| Compound | Symmetry | System | Functional | Result |
|---|---|---|---|---|
| VNbC2 | Pmmn, orthorhombic | 2:2 superlattice | r2SCAN | electronic density of states near the Fermi level (within about 0.4 eV) 0.468 states/eV per atom |
| Zn5CdS6 | R3, rhombohedral | - | GLLB-SC | mh* (harmonic average over directions) 0.499 m₀ |
| GaCuCoRu | P4mm, tetragonal | - | r2SCAN | formation energy 0.06 eV per atom |
| RhCsS2 | R-3m, rhombohedral | - | HSE06 | formation energy -0.88 eV per atom |